DFT results

ordered In₀.₈Ga₀.₂As in I4̄m2 was studied in DFT-PBE, where its ΔEf equals -0.25 eV/atom.

hafnium(IV) oxide (HfO₂) in P4₂/nmc (uniaxially strained by -1% along [001]) was studied in DFT-PBEsol, where its theoretical smallest direct gap equals 4.649 eV. Experimentally, unstrained HfO2 (phase not stated) has a smallest direct gap of 5.9 eV.

Sc₂OSeTe in Cm was studied in LAK (remark: doubtful: it includes the strain energy of another functional's geometry), where its energy relative to the ordered R3m structure equals -52.98 meV per atom.

Within DFT-PBEsol, a two-dimensional crystal of Bi₃SbTe₆ (under an in-plane biaxial strain of +1%) is found to have an E_vac − E_CBM of 4.57 eV.